Computed values

r2SCAN predicts that the Ga-C pair (Ga_Si–C_Si) in quartz (SiO2) in P3_221 (charge -1, C1 symmetry, local vibrational mode: the 4th highest of 5, in a phonon gap) (remark: its lab check passed, but had no case like this) has a harmonic wavenumber of 927 cm-1 and a harmonic wavenumber (¹³C in place of ¹²C at the defect's C) of 921 cm-1.

harmonic transition-state theory on optB88-vdW//rev-vdW-DF2 gives scission of surface-bound CH3CC into surface-bound CH3C and a carbon adatom on Rh(111) (remark: the same calculation in rev-vdW-DF2 missed its lab check on barriers) a log10 of the forward rate constant in s⁻¹ (200 °C) of 5.3, a log10 of the forward rate constant in s⁻¹ (300 °C) of 6.5, a log10 of the forward rate constant in s⁻¹ (400 °C) of 7.4 and a log10 of the backward rate constant in s⁻¹ (300 °C, per site at unit coverages) of 1.7.

ωB97X-D3(BJ) gives gaseous MoO(NMe2) (name: (dimethylamido)oxomolybdenum) a Hirshfeld charge on the Mo atom of 0.51 e, a Hirshfeld charge on the O atom of -0.41 e, a Hirshfeld charge on the dimethylamido ligand of -0.10 e, a Hirshfeld spin population on the Mo atom of 2.84, a Hirshfeld spin population on the O atom of 0.06 and a Hirshfeld spin population on the dimethylamido ligand of 0.10.

HSE06 predicts that a Ca interstitial defect in Si (M_tot = 1 μ_B at q = +1, M_tot = 2 μ_B at q = 0) (remark: the spin is unsure; depends on the cell's size; such energies were too low in their lab check) has a vertical photoionization energy (electron release from charge 0) of 0.05 eV, a vertical emission energy if radiative (hole capture at charge 0) of 1.08 eV and a vertical photoionization energy (hole release from charge +1) of 1.12 eV.